formula, space group, case, theory, result, measured
strontium orthovanadate (Sr3V2O8), R-3m, "+2.4% uniaxial strain along [0001], other dimensions held", r2SCAN, theoretical direct band gap 4.212 eV, "unstrained Sr3V2O8 (rhombohedral, R-3m): optical gap = 3.85 eV (fundamental absorption boundary, optical absorption)"
SbFeO3, P4mm, -, vdW-DF-cx, effective mass of electrons 2.95 m_0, -